crystal; space group; system; theory; remark; result; experiment
ordered In0.5Ga0.5P; #31; (1 0 0) facet, 6.0 Å film; HSEsol; -; calculated band gap 1.8 eV; In0.5Ga0.5P (phase not stated): band gap 1.83 eV (p-type layer in tandem cell)
beta-AlGaO3; -; (0 0 1) facet, 11.1 Å film; HSE06@PBE; -; electron affinity 4.3 eV; -
Al6As2PSb3; P31m; neutral As vacancy, 36-atom cell; DFT-HSE06; -; largest spin moment on one atom 0.054 μB; -
potassium (K); #229; (0 0 1) facet, 7.8 Å film; DFT-r2SCAN; -; work function 2.1 eV; K (bcc, Im-3m): work function 2.3 eV (polycrystal, photoelectric)
Li5Mg; P-62m; (10-10) surface, 9.1 Å film; RPBE; -; work function 2.4 eV; -
ordered Sr0.5Ca0.5CdBr4; -; isolated sheet; r2SCAN+D4; -; electron affinity 4.0 eV; -
B6C3SeS2; -; sheet; DFT-PBEsol; doubtful; electron affinity 3.7 eV; -
CoFeB; #69; (1 1 0) facet, 5.4 Å film; DFT-PBEsol; -; "density of states within about 0.2 eV of the Fermi level 0.901 states/eV per atom; spin polarisation near the Fermi level -47.51 %; largest spin moment on one atom 2.666 μB"; -
Tl2SnCl6; Fm-3m; (111) surface, 17.8 Å film; DFT-PBE; -; "mean distance to the nearest neighbour 2.680 Å; distance between the film's outermost nuclei 14.72 Å; shortest distance between two atoms 2.454 Å"; -
NbSSe; P-3m1; -; PBE+D3(BJ); -; "lattice constant a 3.365 Å; lattice constant c 12.17 Å; density 5.677 g/cm³; mean distance to the nearest neighbour 2.503 Å; mean spacing of the layers 6.085 Å"; -
GaAlAsSb; Cm; -; PET-OMat-S (machine-learned potential); -; volume 27 Å³/atom; -
monoclinic nickel tungstate; -; -; DFT-PBEsol; not the ground state; shortest distance between two atoms 1.814 Å; -